formula; symmetry; case; theory; result
trigonal MoNbSeTe₃; No. 156; -; rVV10; "average DOS within approximately ±0.4 eV of the Fermi level 0.478 states/eV per atom; spin polarisation of the electronic states near the Fermi level -6.07 %; largest atomic spin magnetic moment 0.386 Bohr magnetons"
rhombohedral ordered SnTe₀.₂₅S₁.₇₅; No. 160; at the lattice parameters of Mo₄TeS₇; r2SCAN+rVV10; average DOS within approximately ±0.4 eV of the Fermi level 0.376 states/eV per atom
Au8Zn2Tl; C2/m; -; LDA; average DOS within approximately ±0.4 eV of the Fermi level 0.276 states/eV per atom
orthorhombic Au₂BaCu₂Mg₆; No. 38; at the lattice parameters of BaMg₆Ag₂Au₂; PBEsol; average DOS within approximately ±0.4 eV of the Fermi level 0.536 states/eV per atom